Q: What does r2SCAN + SOC give for SrCa$_{2}$BiN in P4/mmm?
A: The valence-band spin splitting Δ$_{v}$ is 0.00 meV, the valence-band spin-splitting strength α$_{v}$ is 0.00 eV Å, the conduction band spin-splitting energy is 0.00 meV and the linear spin-splitting coefficient of the conduction band is 0.00 eV Å.